We ran GGA-PBEsol on a neutral Au-on-La antisite (next to 7 Pt) in La4Pt3Au (Pmm2) (32-atom cell, from the pure elements) (remark: doubtful) and found that its defect formation energy is 1.71 eV.
We ran GGA-PBEsol on monoclinic Ta₄Pt₄SiGe₃ (Pm, No. 6) and found that its D(E) averaged from about 0.4 eV below to about 0.4 eV above EF is 0.514 states/eV per atom and its enthalpy of mixing ΔH_mix from the Pnma end members TaPtSi and TaPtGe is -4.409 meV/atom.